{"compound": "Ag₂SnSe₂S", "space_group": "Cmc2₁", "method": "r²SCAN+rVV10", "E_g(r2SCAN)/⟨m_e*⟩ [eV/mₑ]": 2.64}